Task: estimate the optB88-vdW//r2SCAN+rVV10 result for the reaction Si(OH)(OtBu)3 → Si(OH)(OtBu)2* + OtBu* (Si(OH)(OtBu)3 = tris(tert-butoxy)(hydroxy)silane) at a full inhibitor layer of butanethiol (bound by BuSH → C4H9S* + ½ H2; 6.1 per nm²), less one molecule per cell, on bare tungsten(110) (1.48 nm² cell) (remark: not checked against measurements; a surface atom is drawn up, over an unknown barrier; from a constrained structure, not a true saddle; the reference layer relaxed to a lower form).
Answer: transition-state energy (relative to the separated reactants) 6.16 eV, activation barrier (from the adsorbed state) 7.17 eV and shift of the transition-state energy by the inhibitor (inhibited less uninhibited surface, each at its best site) 7.71 eV

Q: What does transition-state theory on r2SCAN+rVV10 give for the reaction Ru(tmm)(CO)3 → Ru(tmm)(CO)2* + CO* (Ru(tmm)(CO)3 = tricarbonyl(trimethylenemethane)ruthenium) at a full inhibitor layer of hexanethiol (bound by HexSH → C6H13S* + ½ H2; 6.1 per nm²) on bare copper(111) (1.48 nm² cell, gas at 10 Pa) (remark: not checked against measurements; a surface atom is drawn up, over an unknown barrier; from a constrained structure, not a true saddle; with estimated vibrations)?
A: The log10 of the prefactor of the reaction from the adsorbed state in s⁻¹ (250 °C) is 12.6 and the log10 of the rate constant of the reaction from the adsorbed state in s⁻¹ (250 °C) is -70.0.

Q: What does transition-state theory on optB88-vdW//r2SCAN+rVV10 give for the reaction HfCl4 → HfCl3* + Cl* at a full inhibitor layer of butyltrihydroxysilane (bound by Si(nBu)(OH)3 → SiC4H11O3* + ½ H2; 5.1 per nm²), less one molecule per cell, on bare ruthenium(0001) (1.57 nm² cell, gas at 10 Pa) (remark: not checked against measurements; from a constrained structure, not a true saddle; the rate leaves out the wait in a deeper state, so may be far too fast; the reference layer relaxed to a lower form; the top may be a constrained point on the way into the layer; with estimated vibrations)?
A: The log10 of the rate constant of the reaction from the adsorbed state in s⁻¹ (250 °C) is 3.6.

Task: estimate the transition-state theory on rev-vdW-DF2//r2SCAN+rVV10 result for the reaction NiCp2 → Ni(C5H5)* + C5H5* (NiCp2 = bis(cyclopentadienyl)nickel) at a full inhibitor layer of butanethiol (bound by BuSH → C4H9S* + ½ H2; 5.6 per nm²), less one molecule per cell, on bare TiN(100) (1.78 nm² cell, gas at 10 Pa) (remark: not checked against measurements; from a constrained structure, not a true saddle; the inhibitors move aside, over an unknown barrier; the reference layer relaxed to a lower form; with estimated vibrations).
Answer: log10 of the rate constant of the reaction from the adsorbed state in s⁻¹ (250 °C) -28.9

Q: What does transition-state theory on r2SCAN+rVV10 give for the reaction O-H* + Hf(NEtMe)4 → O-Hf(NEtMe)3* + HNEtMe (Hf(NEtMe)4 = tetrakis(ethylmethylamido)hafnium) at a full inhibitor layer of ethanol (bound by EtOH + OH* → C2H5O* + H2O; 5.9 per nm²), less one molecule per cell, on a-HfO₂ (6.7 OH/nm²) (1.19 nm² cell, gas at 10 Pa) (remark: not checked against measurements; crowded by its periodic images; one patch of a glass that a learned potential made; with estimated vibrations)?
A: The log10 of the prefactor of the reaction from the adsorbed state in s⁻¹ (250 °C) is 9.4 and the log10 of the rate constant of the reaction from the adsorbed state in s⁻¹ (250 °C) is -11.1.

Task: estimate the transition-state theory on r2SCAN+rVV10 result for MoCl5 adsorbed on a full inhibitor layer of octylphosphonic acid (bound by OctPO3H2 + OH* → PC8H18O3* + H2O; 4.1 per nm²), less one molecule per cell, on a-SiO₂ (4.1 OH/nm²) (1.45 nm² cell) (remark: not checked against measurements; one patch of a glass that a learned potential made; the reference layer relaxed to a lower form; the slab has a lower form; with estimated vibrations).
Answer: Arrhenius activation energy of molecular desorption (400 °C) 0.63 eV, log10 of the prefactor of molecular desorption in s⁻¹ (400 °C) 16.5, log10 of the rate constant of molecular desorption in s⁻¹ (250 °C) 10.5, log10 of the rate constant of molecular desorption in s⁻¹ (400 °C) 11.8 and log10 of the rate constant of molecular desorption in s⁻¹ (550 °C) 12.7

Q: What does r2SCAN+rVV10 give for the reaction Si-H* + MoOCl4 → Si-MoOCl3* + HCl on Si(100)(2×1) saturated with one NH₂/H pair per dimer (all NH₂ on one side of the row) (1.18 nm² cell)?
A: The length of the new Mo-Si bond in the product is 2.55 Å.

Q: What does HSE06-D3(BJ)//r2SCAN+rVV10 give for the reaction C6H6N* + H* → aniline at a full inhibitor layer of aniline (bound by aniline + OH* → C6H6N* + H2O; 4.9 per nm²) on (0001) facet of wurtzite-type ZnO bearing 5.6 bridging hydroxyl (OH) groups per square nanometer (1.44 nm² cell) (remark: r2SCAN+rVV10 missed its lab check on layers' densities and losses; the polar slab has an unscreened field)?
A: The largest barrier from a minimum on the path itself is 2.10 eV and the desorption energy of the gaseous product is 0.92 eV.

Task: estimate the transition-state theory on optB88-vdW//r2SCAN+rVV10 result for the reaction Mo(MeCp)(CO)2(NO) → Mo(MeCp)(CO)(NO)* + CO (Mo(MeCp)(CO)2(NO) = dicarbonyl(methylcyclopentadienyl)(nitrosyl)molybdenum) on amorphous MoO3 with 4.1 OH per nm² (a model of molybdenum's native oxide) (1.46 nm² cell, gas at 10 Pa) (remark: r2SCAN+rVV10 missed its lab check on sticking probabilities; an upper limit; from a constrained structure, not a true saddle; one patch of a glass that a learned potential made; with estimated vibrations).
Answer: Arrhenius activation energy of the reaction from the adsorbed state (250 °C) 0.54 eV, log10 of the rate constant of the reaction from the adsorbed state in s⁻¹ (250 °C) 6.7 and log10 of the reaction probability per collision (250 °C) -2.0

Task: estimate the transition-state theory on optB88-vdW//r2SCAN+rVV10 result for the reaction O-H* + MoO2Cl2 → O-MoO2Cl* + HCl at a full inhibitor layer of trimethoxy(propyl)silane (bound by Si(nPr)(OMe)3 + H* → SiC5H13O2* + CH4O; 2.0 per nm²) on amorphous WO3 with 4.1 OH per nm² (a model of tungsten's native oxide) (1.46 nm² cell, gas at 10 Pa) (remark: not checked against measurements; from a constrained structure, not a true saddle; one patch of a glass that a learned potential made; with estimated vibrations).
Answer: Arrhenius activation energy of the reaction from the adsorbed state (400 °C) 1.20 eV, log10 of the rate constant of the reaction from the adsorbed state in s⁻¹ (400 °C) 4.2 and log10 of the reaction probability per collision (400 °C) -8.3

Q: What does rev-vdW-DF2//r2SCAN+rVV10 give for the reaction Ru(C6H6)(chd) → C12H13Ru* + H* (by C-H scission; Ru(C6H6)(chd) = (benzene)(1,3-cyclohexadiene)ruthenium) on clean TiSi₂(001) with the C54 structure (1.57 nm² cell) (remark: not checked against measurements; the slab has a lower form)?
A: The reaction energy (from the separated reactants to the adsorbed products, with the surface annealed) is -2.77 eV.

Task: estimate the transition-state theory on optB88-vdW//r2SCAN+rVV10 result for the reaction [C4H10O3P]H* + Hf(NMe2)4 → [C4H10O3P]Hf(NMe2)3* + HNMe2 (Hf(NMe2)4 = tetrakis(dimethylamido)hafnium) at a full inhibitor layer of butylphosphonic acid (bound by BuPO3H2 + OH* → PC4H10O3* + H2O; 4.5 per nm²), less one molecule per cell, on hydroxylated monoclinic ZrO2(-111), with 4.5 bridging OH per nm² (1.33 nm² cell, gas at 10 Pa) (remark: not checked against measurements; a chelated product may be lower; the reference layer relaxed to a lower form; the top may be a constrained point on the way into the layer; with estimated vibrations).
Answer: log10 of the net rate per site in s⁻¹, ignoring competing reactions (150 °C) 4.1, log10 of the net rate per site in s⁻¹, ignoring competing reactions (250 °C) 4.0 and log10 of the net rate per site in s⁻¹, ignoring competing reactions (350 °C) 3.4

Task: estimate the HSE06-D3(BJ)//r2SCAN+rVV10 result for the reaction C4H12NOSi* + H* → C4H13NOSi at a full inhibitor layer of bis(dimethylamino)dimethylsilane (bound by SiMe2(NMe2)2 + H* → SiC4H12N* + C2H7N; 2.8 per nm²) on OH-covered wurtzite CoO(0001) (5.7 bridging OH/nm²) as a model for the native oxide on Co (1.40 nm² cell) (remark: r2SCAN+rVV10 missed its lab check on layers' densities and losses).
Answer: reaction energy (to the adsorbed products) 1.74 eV, reaction energy (to the separated products) 2.92 eV and desorption energy of the gaseous product 1.17 eV

Task: estimate the r2SCAN+rVV10 result for the reaction MoF6 → MoF5* + F* at a full inhibitor layer of butanal (bound by butanal → C4H7O* + ½ H2; 5.9 per nm²), less one molecule per cell, on bare Mo(110) (1.54 nm² cell) (remark: other bonds change too; the inhibitors move aside, over an unknown barrier).
Answer: reacting Mo-F distance at the transition state (shorter of two) 2.11 Å, reacting Mo-F distance at the transition state (longer of two) 2.75 Å and reacting Mo-Mo distance at the transition state 3.27 Å

Task: estimate the transition-state theory on r2SCAN+rVV10 result for the reaction Ru(EtCp)2 → C14H17Ru* + H* (by C-H scission; Ru(EtCp)2 = bis(ethylcyclopentadienyl)ruthenium) on Co(0001) with 1 ML of H in fcc hollow sites (0.84 nm² cell, gas at 10 Pa) (remark: this method missed its lab check on sticking probabilities; another reaction may be faster; crowded by its periodic images).
Answer: Arrhenius activation energy of the reaction from the adsorbed state (250 °C) 1.85 eV, log10 of the prefactor of the reaction from the adsorbed state in s⁻¹ (250 °C) 12.6, log10 of the rate constant of the reaction from the adsorbed state in s⁻¹ (250 °C) -5.2, log10 of the reverse rate constant in s⁻¹ (250 °C) 13.0 and log10 of the reaction probability per collision (250 °C) -14.1

Q: What does transition-state theory on rev-vdW-DF2//r2SCAN+rVV10 give for the reaction MoO2(acac)* + H2 → MoHO(OH)(acac)* on O-MoO₂(acac)*-modified a-TiO₂ (4.1 OH per square nanometre), the chemisorbed product of O-H* + MoO₂(acac)2 → O-MoO₂(acac)* + Hacac (1.46 nm² cell, gas at 10 Pa) (remark: not checked against measurements; one patch of a glass that a learned potential made; the precursor's own reaction is doubtful; with estimated vibrations)?
A: The log10 of the rate constant of the reaction from the adsorbed state in s⁻¹ (250 °C) is -5.7.

Task: estimate the transition-state theory on rev-vdW-DF2//r2SCAN+rVV10 result for the reaction [C4H9S]* + Ru(EtCp)2 → EtCp* + [C4H9S]Ru(EtCp) (Ru(EtCp)2 = bis(ethylcyclopentadienyl)ruthenium) at a full inhibitor layer of butanethiol (bound by BuSH → C4H9S* + ½ H2; 6.5 per nm²) on NiAl(110) (clean surface) (0.92 nm² cell, gas at 10 Pa) (remark: not checked against measurements; a surface atom is drawn up, over an unknown barrier; an inhibitor lifts off the surface, over an unknown barrier; crowded by its periodic images; from a constrained structure, not a true saddle; the final products' energy is unknown; with estimated vibrations).
Answer: log10 of the net rate per site in s⁻¹, ignoring competing reactions (150 °C) -48.1, log10 of the net rate per site in s⁻¹, ignoring competing reactions (250 °C) -39.0 and log10 of the net rate per site in s⁻¹, ignoring competing reactions (350 °C) -32.8

Q: What does ωB97M-V//r2SCAN+rVV10 give for tetrakis(dimethylamido)hafnium adsorbed on a full inhibitor layer of butanethiol (bound by BuSH + OH* → C4H9S* + H2O; 5.8 per nm²) on hydroxylated hexagonal La₂O₃(0001) (10.0 OH/nm²) (1.20 nm² cell) (remark: not checked against measurements; the slab has a lower form; the surface has many forms, and lower ones may exist)?
A: The molecular adsorption energy (negative if bound) is -0.70 eV.

Q: What does r2SCAN+rVV10 give for the reaction O-H* + HfCl4 → O-HfCl3* + HCl at a full inhibitor layer of (dimethylamino)trimethylsilane (bound by SiMe3(NMe2) + H* → SiC3H9* + C2H7N; 3.3 per nm²), less one molecule per cell, on Si₀.₅Ge₀.₅(100) whose mixed Si-Ge dimers bear OH on Si and H on Ge, on alternating sides of the row (1.22 nm² cell) (remark: one random arrangement of the alloy)?
A: The reacting H-Cl distance at the transition state is 1.39 Å, the reacting Hf-O distance at the transition state is 2.00 Å, the reacting O-H distance at the transition state is 1.49 Å and the reacting Hf-Cl distance at the transition state is 2.74 Å.

Task: estimate the optB88-vdW//r2SCAN+rVV10 result for tetrakis(dimethylamido)hafnium adsorbed on a full inhibitor layer of octylphosphonic acid (bound by OctPO3H2 + NH2* → PC8H18O3* + NH3; 4.3 per nm²) on amorphous Si₃N₄ surface with 4.3 NH₂ nm⁻² and 4.3 NH nm⁻² (1.16 nm² cell) (remark: not checked against measurements; one patch of a glass that a learned potential made; the slab has a lower form).
Answer: molecular adsorption energy (negative if bound) -0.86 eV